According to r2SCAN, Pt2Rh3W3 (space group Pmmm) has an imaginary dielectric function ε2 (interband only) at 0.5 eV of 101, an imaginary dielectric function ε2 (interband only) at 0.75 eV of 93, an imaginary dielectric function ε2 (interband only) at 1 eV of 85, an imaginary dielectric function ε2 (interband only) at 1.25 eV of 59, an imaginary dielectric function ε2 (interband only) at 1.5 eV of 48 and an imaginary dielectric function ε2 (interband only) at 2 eV of 40.
According to r2SCAN, CuPd2Sb (space group Fm-3m) has an imaginary dielectric function ε2 (interband only) at 3 eV of 10 and an imaginary dielectric function ε2 (interband only) at 5 eV of 6.3.
According to r2SCAN, Mg4Au5Ga (space group P4/mmm) has an imaginary dielectric function ε2 (interband only) at 0.5 eV of 103, an imaginary dielectric function ε2 (interband only) at 0.75 eV of 59, an imaginary dielectric function ε2 (interband only) at 1 eV of 36, an imaginary dielectric function ε2 (interband only) at 1.25 eV of 33, an imaginary dielectric function ε2 (interband only) at 1.5 eV of 34 and an imaginary dielectric function ε2 (interband only) at 2 eV of 16.
According to r2SCAN, Ba2Ir2In3Sn (space group Cm) has an imaginary dielectric function ε2 (interband only) at 3 eV of 11 and an imaginary dielectric function ε2 (interband only) at 5 eV of 5.9.
According to r2SCAN, NbPt4Be3 (space group P4/mmm) has an imaginary dielectric function ε2 (interband only) at 0.5 eV of 26, an imaginary dielectric function ε2 (interband only) at 0.75 eV of 24, an imaginary dielectric function ε2 (interband only) at 1 eV of 27, an imaginary dielectric function ε2 (interband only) at 1.25 eV of 31, an imaginary dielectric function ε2 (interband only) at 1.5 eV of 31 and an imaginary dielectric function ε2 (interband only) at 2 eV of 23.
According to r2SCAN, HgK (space group P-1) has an imaginary dielectric function ε2 (interband only) at 3 eV of 2.3 and an imaginary dielectric function ε2 (interband only) at 5 eV of 3.8.
According to r2SCAN, HfTiNi2 (space group P21/m) has an imaginary dielectric function ε2 (interband only) at 3 eV of 17 and an imaginary dielectric function ε2 (interband only) at 5 eV of 9.2.
At the r2SCAN level, MgY2LaN (space group P4/mmm) shows an imaginary dielectric function ε2 (interband only) at 0.5 eV of 28, an imaginary dielectric function ε2 (interband only) at 0.75 eV of 29, an imaginary dielectric function ε2 (interband only) at 1 eV of 18, an imaginary dielectric function ε2 (interband only) at 1.25 eV of 12, an imaginary dielectric function ε2 (interband only) at 1.5 eV of 13 and an imaginary dielectric function ε2 (interband only) at 2 eV of 18.
According to r2SCAN, MnCrMo (space group Imma) has an imaginary dielectric function ε2 (interband only) at 3 eV of 27 and an imaginary dielectric function ε2 (interband only) at 5 eV of 12.
According to r2SCAN, SnZn2Rh4Co (space group P4/mmm) has an imaginary dielectric function ε2 (interband only) at 3 eV of 14 and an imaginary dielectric function ε2 (interband only) at 5 eV of 5.9.
At the r2SCAN level, Sr2AuZn2 (space group C2/m) shows an imaginary dielectric function ε2 (interband only) at 3 eV of 4.4 and an imaginary dielectric function ε2 (interband only) at 5 eV of 3.5.
According to r2SCAN, YAu (space group Cmcm) has an imaginary dielectric function ε2 (interband only) at 3 eV of 4.6 and an imaginary dielectric function ε2 (interband only) at 5 eV of 6.7.
At the r2SCAN+rVV10 level, RhCaSb2 (space group R3m) shows an imaginary dielectric function ε2 (interband only) at 0.5 eV of 22, an imaginary dielectric function ε2 (interband only) at 0.75 eV of 14, an imaginary dielectric function ε2 (interband only) at 1 eV of 16, an imaginary dielectric function ε2 (interband only) at 1.25 eV of 20, an imaginary dielectric function ε2 (interband only) at 1.5 eV of 23 and an imaginary dielectric function ε2 (interband only) at 2 eV of 14.
According to r2SCAN, La2C2Se (space group C2/c) has an imaginary dielectric function ε2 (interband only) at 3 eV of 3.3 and an imaginary dielectric function ε2 (interband only) at 5 eV of 5.6.
At the r2SCAN level, Ba3LaO4 (space group C2/m) shows an imaginary dielectric function ε2 (interband only) at 0.5 eV of 1.6, an imaginary dielectric function ε2 (interband only) at 0.75 eV of 0.59, an imaginary dielectric function ε2 (interband only) at 1 eV of 0.29, an imaginary dielectric function ε2 (interband only) at 1.25 eV of 0.24, an imaginary dielectric function ε2 (interband only) at 1.5 eV of 0.21 and an imaginary dielectric function ε2 (interband only) at 2 eV of 0.14.
According to r2SCAN, Cu5Pd6Ta (space group Cmmm) has an imaginary dielectric function ε2 (interband only) at 3 eV of 13 and an imaginary dielectric function ε2 (interband only) at 5 eV of 5.9.